We ran r²SCAN on BaC8 in Fddd and found that its Vzz at the Ba nucleus is -22.6 ×10²¹ V/m², its Ba-site field-gradient asymmetry parameter is 0.05, its abs(CQ) for Ba is 129 MHz and its maximum barium nuclear quadrupole resonance (NQR) frequency is 64.6 MHz.